Calculated properties

- monoclinic PdPt$_3$Si$_4$ (#6): r2SCAN N(E) within ~0.4 eV of E$_F$ 0.233 states/eV per atom
- monoclinic In$_2$Al$_2$P$_2$BiSb (#6), 3/3 SL: r2SCAN N(E) within ~0.4 eV of E$_F$ 0.122 states/eV per atom
- tetragonal NbZrN$_2$ (#123): r2SCAN N(E) within ~0.4 eV of E$_F$ 0.438 states/eV per atom
- tetragonal TaSF$_2$ (#123): PBEsol (remark: doubtful) N(E) within ~0.4 eV of E$_F$ 0.438 states/eV per atom
- orthorhombic NiCoSi$_2$ (#25): PBEsol N(E) within ~0.4 eV of E$_F$ 0.407 states/eV per atom, spin polarization near E$_F$ -13.59 %, maximum site-projected spin moment 0.256 Bohr magnetons
- tetragonal VHfO$_4$ (#113), 2/2 SL: PBE N(E) within ~0.4 eV of E$_F$ 0.351 states/eV per atom, spin polarization near E$_F$ 99.00 %, maximum site-projected spin moment 0.994 Bohr magnetons
- hexagonal WTaS$_4$ (#187): LDA N(E) within ~0.4 eV of E$_F$ 0.333 states/eV per atom
- orthorhombic InTlK$_2$O$_2$Se$_2$ (#25), 2/2 SL: LAK N(E) within ~0.4 eV of E$_F$ 0.137 states/eV per atom